Computed values

Within HSE06, CoNiCu2 (P-6m2, hexagonal) (remark: doubtful: the cells may be in different spin or electronic states, so their differences needn't come from the stated change) is found to have a magnetization M of 0.58 μB/atom.